Mn2IrCo3Ga2 in #115, neutral Co_{Mn}, 32-atom cell; r²SCAN; average DOS within approximately ±0.4 eV of the Fermi level: 0.645 states/eV per atom; spin polarisation of the electronic states near the Fermi level: -3.80 %; total magnetization of the cell: 37.3 μB; maximum site-projected spin moment: 3.292 μB
MgMo3S4 in #2, Ca_{Mg}, 1 in 4; r²SCAN; lattice parameter a: 6.616 Å; b-axis lattice constant: 6.657 Å; lattice constant c: 6.756 Å; average bond length at the dopant site (5 nearest neighbors): 2.700 Å; atomic volume change ΔΩ/Ω_0: 2.294 %